Simulation summary

Q: What does r2SCAN with HSE06's shift give for amorphous Ge17S51Te32 (remark: a learned potential made the glass)?
A: The n at 1550 nm is 2.825.